Calculated properties

Q: What does DFT-HSE06 give for BaRhSb in P2$_{1}$/c?
A: The calculated band gap in the presence of spin-orbit coupling is 0.00 eV.

Q: What does r2SCAN+rVV10 give for aluminium thiophosphate in C2/m?
A: The CBM effective mass is 0.66 m_e.

Q: What does r2SCAN+U give for RhNpO$_{4}$ in I4$_{1}$md?
A: The E$_{f}$ is -2.24 eV atom⁻¹.

Q: What does r2SCAN+rVV10 give for C$_{8}$H$_{10}$N$_{2}$O$_{3}$ in Cc?
A: The electron effective mass m* along a direction tilted 7° from the reciprocal axis a* is 2.2 m_e, the electron effective mass m$_{e}$* along the b direction is 5.9 m_e and the m$_{e}$* (7° from [001]) is 17 m_e.